At the DFT (r2SCAN) level, Re2RuB6 (rhenium ruthenium boride) (Cmcm) shows an average volume per atom of 9 Å³/atom.
According to DFT (r2SCAN), α-GaN (temperature: 300, grain: 20) has a lattice thermal conductivity along the most conductive direction at room temperature (BTE, r2SCAN) of 232.34 W m⁻¹ K⁻¹, a directionally averaged lattice thermal conductivity κ_l at room temperature for a monoisotopic composition (Peierls–Boltzmann equation, r2SCAN) of 315.27 W m⁻¹ K⁻¹, a τ_4ph⁻¹/τ_tot⁻¹ for heat-carrying modes (r2SCAN-BTE, T = 300 K) of 5.7 %, a r2SCAN BTE mean free path Λ_50 at 50% thermal conductivity accumulation at room temperature of 356.9 nm, a lattice thermal conductivity κ_a at room temperature from r2SCAN BTE calculations of 229.76 W m⁻¹ K⁻¹ and a lattice thermal conductivity along the b axis at room temperature (BTE, r2SCAN) of 229.76 W m⁻¹ K⁻¹. Experiment gives GaN (P63mc) a thermal conductivity of 2 W/(cm K) (single crystal, 1e+18 carriers per cm³, in the basal plane, 298 K, n-type, laser flash).
According to r2SCAN, of the electrons alone, at long wavelengths, scheelite DyVO4 has a linear birefringence of 0.098 and an optical refractive index of 2.153.
At the DFT (r2SCAN) level, InZrSe3 (indium zirconium selenide) (R-3) shows a computed bandgap of 0.6 eV.
According to DFT (r2SCAN), Mn2NiAl2B2 (manganese nickel aluminum boride) (Cmmm) has a rigidity modulus of 123 GPa and a tensile modulus of 286 GPa.
According to r2SCAN+U, Ba2MnO4 (barium manganese oxide) (I4/mmm) has a net spin moment of 0.0 Bohr magnetons per atom.
At the r2SCAN, without spin-orbit coupling, over all directions level, NH4AlGeO4 (Cc) shows a m_e* of 0.46 m0.
According to DFT (r2SCAN), the (100) Cs2Zn2(SO4)3 surface (P2_13) has an E_vac − E_VBM of 6.7 eV.
According to r2SCAN+rVV10, Be3SiAs2Te2 (Pmma) has a lattice thermal conductivity along the most conductive direction at room temperature (BTE, r2SCAN) of 70.27 W m⁻¹ K⁻¹.
According to DFT (r2SCAN), TiNb2Cu intermetallic (P4/nmm) (spin-orbit: if heavy) has an ω_log (r2SCAN, with any SOC correction) of 14.2 meV, a clean-limit London penetration depth (r2SCAN, with any spin-orbit correction) of 56 nm, a ξ_clean (r²SCAN, incl. spin-orbit coupling correction, if any) of 13 nm, a superconducting gap variation across the Fermi surface (r2SCAN, SOC-corrected where applicable) of 42 % and a product λ⟨ω²⟩ of EPC constant and mean square phonon frequency in r2SCAN, with any SOC correction of 394 meV².
At the DFT (PBEsol) level, the (211) surface of BiSF (P4/nmm) shows an E_vac − E_VBM of 5.8 eV.
At the DFT (r2SCAN) level, Co2Be6B (cobalt beryllium boride) (P-62m) shows a ΔE_f of 0.0 eV/atom.
At the DFT (r2SCAN) level, NiAs-type VP shows a ΔE_f of -0.9 eV/atom. In experiments on VP (P63/mmc), the formation enthalpy is -255.2 kJ/mol, or -1.322 eV/atom (298 K, relative to red phosphorus).
According to DFT (r2SCAN), Sc4Hf2TaWOs8 (P4/mmm) has an intrinsic resistivity at 300 K of 6 μΩ-cm.
According to r2SCAN, for the best-conducting or the mean polarisation, CaY5P2S4 (C2/m) has a lowest plasmon energy (best-conducting or mean polarization) of 1.98 eV.
According to DFT (PBEsol), ZnHfN2 (zinc hafnium nitride) (Pmc2_1) has a rigidity modulus of 46 GPa and a tensile modulus of 125 GPa.